Simulation summary

[DFT-r2SCAN] GdAu2Si2 [I4/mmm]: ε″ (interband, 3 eV) = 16, ε″ (interband, 5 eV) = 7.5
[DFT-r2SCAN] Ca2RuGa6 [P-3m1]: ε″ (interband, 0.5 eV) = 75, ε″ (interband, 0.75 eV) = 73, ε″ (interband, 1 eV) = 55, ε″ (interband, 1.25 eV) = 50, ε″ (interband, 1.5 eV) = 39, ε″ (interband, 2 eV) = 22
[r2SCAN+rVV10] VRuBi [P4/nmm]: ε″ (interband, 0.5 eV) = 31, ε″ (interband, 0.75 eV) = 50, ε″ (interband, 1 eV) = 42, ε″ (interband, 1.25 eV) = 45, ε″ (interband, 1.5 eV) = 39, ε″ (interband, 2 eV) = 28
[DFT-r2SCAN] Pa2AsN2 [P-3m1]: ε″ (interband, 3 eV) = 12, ε″ (interband, 5 eV) = 8.6
[DFT-r2SCAN] Ti2Co2Ag [P4/mbm]: ε″ (interband, 0.5 eV) = 83, ε″ (interband, 0.75 eV) = 55, ε″ (interband, 1 eV) = 36, ε″ (interband, 1.25 eV) = 30, ε″ (interband, 1.5 eV) = 29, ε″ (interband, 2 eV) = 23
[r2SCAN+rVV10] La3Bi [Pm-3m]: ε″ (interband, 0.5 eV) = 83, ε″ (interband, 0.75 eV) = 61, ε″ (interband, 1 eV) = 50, ε″ (interband, 1.25 eV) = 28, ε″ (interband, 1.5 eV) = 17, ε″ (interband, 2 eV) = 12
[DFT-r2SCAN] MgCu8Zn2 [Immm]: ε″ (interband, 3 eV) = 5.9, ε″ (interband, 5 eV) = 5.7
[DFT-r2SCAN] Y2Pd2Ge [C2/c]: ε″ (interband, 3 eV) = 10, ε″ (interband, 5 eV) = 8.3
[DFT-r2SCAN] Ca3Pd3Cu [Cmcm]: ε″ (interband, 0.5 eV) = 37, ε″ (interband, 0.75 eV) = 30, ε″ (interband, 1 eV) = 36, ε″ (interband, 1.25 eV) = 21, ε″ (interband, 1.5 eV) = 14, ε″ (interband, 2 eV) = 12
[r2SCAN+rVV10] Ta2Te2Se [C2/m]: ε″ (interband, 0.5 eV) = 8.2, ε″ (interband, 0.75 eV) = 7.6, ε″ (interband, 1 eV) = 15, ε″ (interband, 1.25 eV) = 11, ε″ (interband, 1.5 eV) = 9.8, ε″ (interband, 2 eV) = 9.9
[DFT-r2SCAN] Fe3GaSn2 [P6/mmm]: ε″ (interband, 3 eV) = 15, ε″ (interband, 5 eV) = 11
[DFT-r2SCAN] Ca3Cu2Sn4 [C2/m]: ε″ (interband, 0.5 eV) = 23, ε″ (interband, 0.75 eV) = 15, ε″ (interband, 1 eV) = 12, ε″ (interband, 1.25 eV) = 15, ε″ (interband, 1.5 eV) = 17, ε″ (interband, 2 eV) = 19
[DFT-r2SCAN] BaAg2As2 [I4/mmm]: ε″ (interband, 0.5 eV) = 15, ε″ (interband, 0.75 eV) = 14, ε″ (interband, 1 eV) = 14, ε″ (interband, 1.25 eV) = 15, ε″ (interband, 1.5 eV) = 16, ε″ (interband, 2 eV) = 12
[DFT-r2SCAN] Zr2B [Cmcm]: ε″ (interband, 3 eV) = 13, ε″ (interband, 5 eV) = 9.4
[DFT-r2SCAN] MoRu6Al5 [Immm]: ε″ (interband, 0.5 eV) = 58, ε″ (interband, 0.75 eV) = 40, ε″ (interband, 1 eV) = 32, ε″ (interband, 1.25 eV) = 21, ε″ (interband, 1.5 eV) = 15, ε″ (interband, 2 eV) = 18
[DFT-r2SCAN] Mg6Cu6Zn [P6/mmm]: ε″ (interband, 0.5 eV) = 76, ε″ (interband, 0.75 eV) = 68, ε″ (interband, 1 eV) = 57, ε″ (interband, 1.25 eV) = 34, ε″ (interband, 1.5 eV) = 32, ε″ (interband, 2 eV) = 16